Computed values

crystal; symmetry; system; functional; remark; result
HCOOH* → HCO* + OH* on molybdenum(110) with a preadsorbed acac layer of 2.3 acac per nm²; -; 1.75 nm² cell, acac: acetylacetonate; r2SCAN+rVV10//rev-vdW-DF2; "the same calculation in rev-vdW-DF2 missed its lab check on clean surfaces' barriers; the layer has a lower arrangement that the search missed"; energy barrier for the surface reaction from the adsorbed initial state 0.65 eV
rutile SnO2; P42/mnm; Au on Sn's site, net spin 0 μB at charge +1 and 1 μB at charge 0; DD-r2SCAN; such values missed their lab check; emission linewidth at 0 K for hole capture by the 0 charge state 0.58 eV
ZrCp2Cl adsorbed on Al-terminated D023-ZrAl3(110); -; -; rev-vdW-DF2; some starts fell apart, so it may be short-lived; "sum of net atomic Bader charges over the adsorbate -0.16 e; Δφ on adsorption at 2.45 nm² per adsorbate -0.48 eV; ω_max of the adsorbate (harmonic) 3155 cm^-1"
alpha-quartz SiO2; -; Ga_Si-Ge_Si complex, charge 0, spin 1/2, about C1 symmetry, nucleus: O with 1 Ge at 1.81 Å and 1 Ga at 2.01 Å, with the most spin; r2SCAN on HSE06 geometries; HSE06, which gave the structure, may spread the hole too far; "¹⁷O NQCC -10.8 MHz; N↑ − N↓ in the atom's Voronoi cell 0.766 electrons"
rutile TiO2 with 2 Y_Ti and 1 V_O per 8-f.u. cell; -; coherent epitaxial (101) film on RuO2, most stable of the arrangements tested, P1 structure; LDA; "not checked against measurements; the rutile cell is partly reconstructed; the film keeps a shear from its dopants' order"; "in-plane misfit strain from the basal lattice constant (tensile positive) -5.65 %; in-plane epitaxial strain applied through c (positive for tension) -0.73 %"
gaseous SbMe2(NHMe); -; name: dimethyl(methylamido)antimony; binary-encounter-Bethe (BEB) theory on G0W0 levels//ωB97X-D3(BJ); not checked against measurements; "electron-impact total ionization cross section (TICS) at 10 eV 0.485 Å²; electron-impact total ionization cross section (TICS) at 12 eV 1.42 Å²; electron-impact total ionization cross section (TICS) at 15 eV 3.32 Å²; electron-impact total ionization cross section (TICS) at 20 eV 7.37 Å²; electron-impact total ionization cross section (TICS) at 30 eV 12.8 Å²; electron-impact total ionization cross section (TICS) at 50 eV 16.8 Å²"
zinc-blende SiGe; F-43m; Ta on Si's site, an ordered alloy, charge 0, spin 1/2, about D2d symmetry, nucleus: Si with 4 Ge at 2.39 to 2.41 Å, 3.97 Å from the atom with the most spin, mean of 8 alike; HSE06; -; "N↑ − N↓ in the atom's Voronoi cell 0.012 electrons; net s-electron spin within the atom's projector augmented-wave sphere 0.003 electrons; atomic p spin population ρp (PAW sphere) 0.004 electrons"
yttrium-doped HfO2 in the polar Pca2_1 phase, Y on 6.25% of cation sites with compensating V_O on 1.56% of O sites; -; (111) layer under equibiaxial strain of 0%, one Hf30Y2O63 special quasi-random cell, domain-wall-free switching through Pbcm with oxygen displaced across the cation layers; HSE06 on r2SCAN+rVV10 geometries; not checked against measurements; activation barrier for ferroelectric switching 191.4 meV per formula unit